Formula, Space group, Method, Remark, Magnetic moment [μB/atom]
ZnPbLi2O4, No. 31, r²SCAN+rVV10, -, 0.00
CsAgBr2, Cmcm, r²SCAN+rVV10, -, 0.00
Zn2HgF6, No. 162, r²SCAN+rVV10, -, 0.00
Ni2ScHo2, No. 127, r2SCAN, 4f moments left out, 0.00
VNaN2, No. 64, r2SCAN, -, 0.00
Pt2YPr2, No. 12, r2SCAN, 4f moments left out, 0.08
Mo2MgB2, No. 127, PBEsol, -, 0.00
MgLi2O2, No. 164, BEEF-vdW, -, 0.00